Calculated properties

formula	system	functional	remark	result
amorphous InGaZnO4	In atom (neighbours O at 2.08, 2.09, 2.11, 2.17 and 2.28 Å; H at 2.02 Å; nearest metal Ga at 2.99 Å; 2.02 Å from the defect) at an O vacancy holding two H (charge +1; as two H on metals; the missing O was bonded to 3 In and 1 Zn; nearest metals Zn at 1.7 Å, In at 2.3 Å, In at 2.3 Å, In at 2.5 Å and Zn at 3.0 Å)	r2SCAN	a learned potential made the glass; the structure isn't a minimum in HSE06; this method's Ga and In couplings were 30 to 70% too small in two measured radicals; the isotropic part lacks core polarization; this form is never the stable one in HSE06	A_iso(¹¹⁵In) -125 MHz; ¹¹⁵In hyperfine coupling tensor principal component (smallest in magnitude) -101 MHz; ¹¹⁵In hyperfine coupling tensor principal component (intermediate in magnitude) -135 MHz; ¹¹⁵In hyperfine coupling tensor principal component (largest in magnitude) -139 MHz
methylated amorphous SiO2 with 2.8 × 10¹⁴ Si-CH3/cm² and 1.4 × 10¹⁴ OH/cm² (SiOCH model)	reaction O-[C4H12NSi]* + RuCp2 → O-Ru(C5H5)* + [C4H12NSi]C5H5 (RuCp2 = bis(cyclopentadienyl)ruthenium) at a full inhibitor layer of bis(dimethylamino)dimethylsilane (bound by SiMe2(NMe2)2 + H* → SiC4H12N* + C2H7N; 0.7 per nm²), slab cell with a surface area of 1.45 nm²	rev-vdW-DF2//r²SCAN+rVV10	not checked against measurements; a higher saddle may lie on the way; one patch of a glass that a learned potential made; the slab may have a lower form	transition-state energy relative to the separated reactants 2.96 eV; transition-state energy relative to the adsorbed state 3.53 eV